First-principles data

Within r²SCAN+rVV10, the band of the twist of SiH2 bonded to two Si (mixed with the wag of SiH2 bonded to two Si; one mode per cell) at the reacting site after the step Si2H6(g) → Si2H5* + H* (at the two atoms of one dimer (bare Si and bare Si)) on clean Si(001)-2×1 (2.4 nm² cell) (remark: not checked against measurements; this method's intensities are noisy on Si and Ge, and weak ones by twofold or more; the product may have lower forms) is found to have an I_IR per cell (E ⊥ surface) of 0.2 km/mol.

Within GGA-PBEsol, the band of the umbrella of CH3 bonded to N (2 modes per cell) at the reacting site after the step O-H* + SiMe3(NMe2) → O-SiMe2(NMe2)* + CH4 on amorphous SiO₂ with a surface OH density of 4.1 nm⁻² (1.5 nm² cell) (remark: not checked against measurements; one small patch, and a learned potential made the glass; the product may have lower forms) is found to have an I_IR per cell (E ⊥ surface) of 3.9 km/mol.

The band of the rock of NH2 bonded to Si (one mode per cell) at the reacting site after the step N-H* + SiMe3Cl → N-SiMe2Cl* + CH4 on β-Si₃N₄(0001) covered with NH₂ (6.0 nm⁻²) and NH (6.0 nm⁻²) (1.5 nm² cell) was studied in r²SCAN+rVV10 (remark: not checked against measurements; the product may have lower forms; less sure, as it couples to atoms that were held), where its I_IR per cell (E ⊥ surface) equals 3.7 km/mol.